1. BC3N (space group R-3m): r²SCAN ρ 2.20 g/cm^3, signed distance to the hull of all other phases (positive above) 4 meV per atom, cohesive energy 7.31 eV/atom, Fermi-level density of states 0.00 per eV per atom
2. Ru3P4 (space group C2/m): r2SCAN+rVV10 net magnetization 0.00 μB/atom
3. K2Tl2Bi (space group C2/c): r2SCAN+rVV10 volume 36.5 Å3/atom
4. Ni8Pd (space group I4/mmm): r²SCAN maximum local magnetic moment 0.86 Bohr magnetons, volume magnetization μ0M 0.75 T, absolute value of the spin polarization at EF 76 %, energy of the lowest non-ferromagnetic order relative to the ferromagnetic state 79 meV per magnetic atom